Calculated properties

crystal; space group; theory; cell volume per atom [A^3/atom]
RbAc5Te8; I-4; r2SCAN+rVV10; 36.1
silver lead manganese chloride AgPb2MnCl8; P2/m, #10; r2SCAN+U+rVV10; 26.7
sodium silver palladium chloride Na2AgPdCl6; P1, #1; DFT (r2SCAN); 23.2
potassium zinc uranium telluride KZnUTe3; P21/m, #11; r2SCAN+rVV10; 34.9
intermetallic LaYAgZn; P4mm, #99; DFT (r2SCAN); 25.1
InSiAs; Imm2, #44; r2SCAN+rVV10; 25.1
niobium ruthenium rhodium germanide NbRuRhGe; I-4m2, #119; DFT (r2SCAN); 14.7
K2NaYF6; Fm-3m; DFT (r2SCAN); 16.6
YSI; Pmmn, #59; r2SCAN+rVV10; 34.0
SrMgAu2Zn; I-4m2; DFT (r2SCAN); 22.3
Ag2MnSiSe4; Pmn21; r2SCAN+rVV10; 24.3
intermetallic CaY3Ru; P21/m, #11; DFT (r2SCAN); 30.1